{"compound": "TiAgAl", "space_group": "P6_3/mmc, no. 194", "method": "HSE06", "elastic constant C33 [GPa]": 196.1, "elastic constant C44 [GPa]": 49.71, "Poisson's ratio (Hill average)": 0.274, "longitudinal speed of sound in a polycrystal [km/s]": 5.778, "transverse speed of sound in a polycrystal [km/s]": 3.223, "elastic Debye temperature [K]": 419.5}